Computed values

We ran RS-DDH on BeMnTe2 (I-42d) and found that its energy at which optical absorption first reaches 10 per micrometre is 3.151 eV, its 589 nm reflectivity is 22.55 %, its n(589 nm) is 2.808, its extinction coefficient k at 589 nm is 0.000, its n(193 nm) is 2.541 and its extinction coefficient k at 193 nm is 2.127.